Simulation summary

Q: What does HSE06 give for the Taᵢ defect in monoclinic HfO₂ in #14 (spin-polarized, total moment 1 μB at charge state 0 and 0 μB at charge state -1)?
A: The configuration coordinate displacement ΔQ for the 0/-1 transition is 2.12 amu^½ Å and the maximum displacement of any atom between the q = 0 and q = -1 geometries is 0.10 Å.